DFT results

With r²SCAN, we obtain for a phosphorus dopant on a zinc site (P_Zn) in ilmenite-type ZnSnO3 (x_P = 25%) a net spin magnetisation per cell of 1 Bohr magnetons and a max. atomic spin moment ms of 0.167 Bohr magnetons.
Calculations on a nickel dopant on a chromium site (Ni_Cr) (site 2 of 3) in Cr2Se3 [P-31c, No. 163] (1 out of 16) with HSE (remark: doubtful) yield a net spin magnetisation per cell of 42.25 Bohr magnetons and a max. atomic spin moment ms of 3.162 Bohr magnetons.
With DFT-LDA, we obtain for Zn substituting for Al in ScIn2AlN4 [P3m1] (1 in 4) (remark: doubtful: the moment doesn't fit the electron count, so bands are partly filled on this k-mesh) a net spin magnetisation per cell of 0.738 Bohr magnetons and a max. atomic spin moment ms of 0.144 Bohr magnetons.
Calculations on Ge substituting for Ga in Ga2Al4AsSb5 [Pmm2] (1 in 8) with DFT-LDA (remark: doubtful) yield a net spin magnetisation per cell of 0.000 Bohr magnetons and a max. atomic spin moment ms of 0.000 Bohr magnetons.
With DFT-LDA, we obtain for a neutral F vacancy (site 2 of 4) in GaF3 [Cmcm] (24-atom cell) (remark: doubtful: the moment doesn't fit the electron count, so bands are partly filled on this k-mesh) a net spin magnetisation per cell of 0.625 Bohr magnetons and a max. atomic spin moment ms of 0.085 Bohr magnetons.
With r²SCAN, we obtain for a chromium dopant on a hafnium site (Cr_Hf) in rocksalt HfC (1 out of 16) (remark: doubtful) a net spin magnetisation per cell of 2.585 Bohr magnetons.
With GGA-PBEsol, we obtain for an aluminum dopant on a germanium site (Al_Ge) in Na2Ga2GeSe6 [Fdd2, No. 43] (1 out of 4) (remark: doubtful: the moment doesn't fit the electron count, so bands are partly filled on this k-mesh) a net spin magnetisation per cell of 0.672 Bohr magnetons and a max. atomic spin moment ms of 0.083 Bohr magnetons.
With GGA-PBEsol, we obtain for an antimony dopant on a tellurium site (Sb_Te) in RbAuTe [P6_3/mmc, No. 194] (1 out of 8) (remark: doubtful) a net spin magnetisation per cell of 0.327 Bohr magnetons and a max. atomic spin moment ms of 0.031 Bohr magnetons.
With SCAN+rVV10, we obtain for a silicon dopant on an antimony site (Si_Sb) in KBaSb [F-43m, No. 216] (1 out of 8) a net spin magnetisation per cell of 1 Bohr magnetons and a max. atomic spin moment ms of 0.182 Bohr magnetons.
With TASK, we obtain for an erbium dopant on a calcium site (Er_Ca) in fluorite CaF2 (1 out of 8) a net spin magnetisation per cell of 2 Bohr magnetons and a max. atomic spin moment ms of 2.035 Bohr magnetons.
With r²SCAN, we obtain for a neutral manganese vacancy (V_Mn) in Mn2SCl2 [C2/m, No. 12] (30 atoms per supercell) a net spin magnetisation per cell of 3 Bohr magnetons and a max. atomic spin moment ms of 4.468 Bohr magnetons.
Calculations on a neutral In interstitial in InCrGaF6 [C2] (27-atom cell) with r²SCAN+rVV10 yield a net spin magnetisation per cell of 11 Bohr magnetons and a max. atomic spin moment ms of 3.240 Bohr magnetons.
With GGA-PBEsol, we obtain for a carbon dopant on an oxygen site (C_O) (4-fold site) in bridgmanite (MgSiO3) [Pnma, No. 62] (1 out of 24) a net spin magnetisation per cell of 2 Bohr magnetons and a max. atomic spin moment ms of 0.966 Bohr magnetons.
With PBEsol+SOC, we obtain for a neutral zinc vacancy (V_Zn) in MgCdZn2O4 [P-42m, No. 111] (32 atoms per supercell) a net spin magnetisation per cell of 1.933 Bohr magnetons, a max. atomic spin moment ms of 0.230 Bohr magnetons and a largest single-atom μ_orb (magnitude) of 0.003 Bohr magnetons.
With OFR2, we obtain for a neutral scandium vacancy (V_Sc) (site 3 of 3) in Sc2GeO5 [C2/c, No. 15] (48 atoms per supercell) a net spin magnetisation per cell of 3 Bohr magnetons and a max. atomic spin moment ms of 0.692 Bohr magnetons.
Calculations on Ru substituting for Sn in 2H-SnS2 [P-3m1] (1 in 9) with GGA-PBEsol yield a net spin magnetisation per cell of 0.000 Bohr magnetons and a max. atomic spin moment ms of 0.000 Bohr magnetons.